compound; system; method; remark; favoured charge state with the Fermi energy at the 4H-SiC VBM [e]; stable charge state at the CBM of 4H-SiC [e]
interstitial O near the interface of SiO2 on the polar faces of 4H-SiC (model 3); 2.8 Å into the amorphous SiO2 from interface 1, the Si face, (0001), of 4H-SiC against SiO2, bonded to 2 Si at charge 0, bonded to 2 Si at charge -2; r2SCAN; "one site in one model; shallow levels aren't counted; the defect moves or rebonds away from this site"; 0.00; -2